DFT (PBEsol) gives MgO:Cd (rock salt, 2 Cd_Mg in 16 f.u.) (one quasi-random cell, stress-free, space group Fmmm, pseudocubic axes a ≤ b ≤ c) (remark: the same calculation in r2SCAN+rVV10 missed its lab check) a soft-mode frequency along a of 299 cm-1, a soft-mode frequency along b of 299 cm-1, a soft-mode frequency along c of 290 cm-1, a soft-mode share of the ionic permittivity along a of 0.19, a soft-mode share of the ionic permittivity along b of 0.19 and a soft-mode share of the ionic permittivity along c of 0.18.
r²SCAN+rVV10 predicts that a (111)-oriented BaTiO3/BaZrO3 perovskite superlattice (1 and 1 cation planes in turn, stress-free, space group Fm-3m, pseudocubic axes a ≤ b ≤ c) (remark: this method missed its lab check) has a soft-mode frequency along a of 138 cm-1, a soft-mode frequency along b of 138 cm-1, a soft-mode frequency along c of 138 cm-1, a soft-mode share of the ionic permittivity along a of 0.79, a soft-mode share of the ionic permittivity along b of 0.79 and a soft-mode share of the ionic permittivity along c of 0.79.
r²SCAN+rVV10 predicts that TiO2 in the rutile structure with Ti partially replaced by Y and V (1 and 1, respectively, in 16 formula units) (lowest-energy configuration found, relaxed to zero stress, space group P1, parent rutile axes with a ≤ b) (remark: this method missed its lab check; the rutile cell can't hold a distortion that may lower it; the cell is polar, so this may be a frozen ferroelectric's response; undoped rutile TiO2 comes out much too soft) has a soft-mode frequency along a of 139 cm-1, a soft-mode frequency along b of 139 cm-1, a soft-mode frequency along c of 72 cm-1, a soft-mode share of the ionic permittivity along a of 0.54, a soft-mode share of the ionic permittivity along b of 0.36 and a soft-mode share of the ionic permittivity along c of 0.16.
r²SCAN+rVV10 predicts that anatase TiO2 co-doped with 1 Bi and 1 Ta on Ti sites per 16 formula units (lowest-energy configuration found, zero stress, space group P1, axes of the ideal anatase cell with a ≤ b) (remark: this method missed its lab check; the cell is polar, so this may be a frozen ferroelectric's response) has a soft-mode frequency along a of 252 cm-1, a soft-mode frequency along b of 230 cm-1, a soft-mode frequency along c of 300 cm-1, a soft-mode share of the ionic permittivity along a of 0.14, a soft-mode share of the ionic permittivity along b of 0.17 and a soft-mode share of the ionic permittivity along c of 0.20.